Formula & Case & Functional & Remark & Total electron-impact ionization cross section at 20 eV [Å²] & Total electron-impact ionization cross section at 30 eV [Å²] & Total electron-impact ionization cross section at 50 eV [Å²] & Total electron-impact ionization cross section at 70 eV [Å²] & Total electron-impact ionization cross section at 100 eV [Å²] & Total electron-impact ionization cross section at 200 eV [Å²] \\
\hline
gaseous GaF3 & name: gallium trifluoride & binary-encounter-Bethe (BEB) theory on G0W0 levels//ωB97X-D3(BJ) & not checked against measurements & 0.857 & 2.64 & 4.73 & 5.68 & 6.17 & 5.88 \\